Calculated properties

the study of doping limits (r2SCAN, against HSE06's band edges) predicts that orthorhombic ordered In0.2Ga0.8Sb (space group Cmc2_1) has an E_pin(p-type) − E_VBM of -0.95 eV and a CBM energy minus n-type Fermi-level pinning energy of -0.33 eV.

r2SCAN+rVV10 predicts that tetragonal Sc2HTe (space group P4/nmm) has a B0 of 65 GPa.

DFT-PBEsol predicts that YRhAgSi (space group Cmcm) has a net spin moment of 0.0 Bohr magnetons per atom.

r2SCAN+rVV10 predicts that triclinic Ba2PbGe2O7 (space group P-1) has an enthalpy of formation of -2.3 eV atom⁻¹.

an optimally tuned hybrid with spin-orbit coupling gives tetragonal BaWS4 (space group I4_1/acd) a calculated band gap Eg of 3.5 eV.

r2SCANh gives orthorhombic RbOCN (space group Ima2) a net spin moment of 0.0 Bohr magnetons per atom.

hybrid DFT (HSE06) gives tetragonal Ba3Sc2Te2O12 (space group P-4m2) a calculated band gap Eg of 4.5 eV.

DFT (r2SCAN) gives tetragonal AgZn6Al17O32 (space group P-42m) a volume per atom of 10 Å³/atom.

r2SCAN+rVV10 gives monoclinic Cs2SbOF5 (space group Cm) a B0 of 29 GPa.

r2SCAN+U gives rhombohedral Al3VO6 (space group R32) a net spin moment of 0.0 Bohr magnetons per atom.

DFT (r2SCAN) gives CrO(PO4) (space group P4/n) a B0 of 41 GPa.

r2SCAN+rVV10 predicts that hexagonal GeH6C2P2O6 (space group P6_3) has a sliding barrier ΔE_slide of 0.15 meV/Å² and an interlayer sliding barrier (at the harder gap if there are two) of 0.15 meV/Å².